First-principles data

PBEsol gives SnFe3(0001) (space group P63/mmc, #194) (t_film = 6.4 Å) (remark: doubtful) an electronic DOS in a window of about ±0.2 eV centered on the Fermi energy of 0.624 states/eV per atom and a spin polarization around the Fermi energy of -17.08 %. LDA predicts that a slab cut parallel to the (110) plane of elemental tin (thickness ≈ 12 Å, In substituted for the outermost Sn) has an electronic DOS in a window of about ±0.2 eV centered on the Fermi energy of 0.652 states/eV per atom. PBEsol predicts that ordered Hf0.5Zr0.5In(010) (space group P21/m, #11) (t_film = 8.2 Å) has an electronic DOS in a window of about ±0.2 eV centered on the Fermi energy of 0.946 states/eV per atom. PBE gives Al3CuPt(11-20) (space group P3m1, #156) (t_film = 8.5 Å) an electronic DOS in a window of about ±0.2 eV centered on the Fermi energy of 0.294 states/eV per atom. AM05 gives Co2BeSi(110) (space group Fm-3m, #225) (t_film = 7.5 Å) an electronic DOS in a window of about ±0.2 eV centered on the Fermi energy of 0.623 states/eV per atom. PBE gives PdTeSe (space group P3m1, #156) an electronic DOS in a window of about ±0.2 eV centered on the Fermi energy of 0.438 states/eV per atom and a mean magnitude of the group velocity on the Fermi surface of 5.917 10⁵ m/s. PBEsol gives ordered NiGe0.5Si0.5(001) (space group P21, #4) (t_film = 4.6 Å) an electronic DOS in a window of about ±0.2 eV centered on the Fermi energy of 0.422 states/eV per atom. PBE predicts that MoHfCN(11-20) (space group P3m1, #156) (t_film = 5.9 Å) has an electronic DOS in a window of about ±0.2 eV centered on the Fermi energy of 0.569 states/eV per atom. PBE gives fcc metallic silver an electronic DOS in a window of about ±0.2 eV centered on the Fermi energy of 0.262 states/eV per atom and a mean magnitude of the group velocity on the Fermi surface of 14.24 10⁵ m/s. PBE gives MoHfN2(11-20) (space group P-6m2, #187) (t_film = 7.2 Å) an electronic DOS in a window of about ±0.2 eV centered on the Fermi energy of 0.316 states/eV per atom. PBE+D3(BJ) predicts that a two-dimensional structure of SnNbS4 (space group P2/m, #10) (1-layer) has an electronic DOS in a window of about ±0.2 eV centered on the Fermi energy of 0.464 states/eV per atom. WC gives elemental cadmium(001) (space group I4/mmm, #139) (t_film = 7.2 Å) an electronic DOS in a window of about ±0.2 eV centered on the Fermi energy of 0.416 states/eV per atom.